First-principles data

At the PBE+D3(BJ) level, Sb₂Se₂Te (R3̄m) (-1.5% uniaxial strain along [1-100], other dimensions held) (remark: without LO-TO splitting) shows a highest Γ-point phonon frequency of 196 1/cm.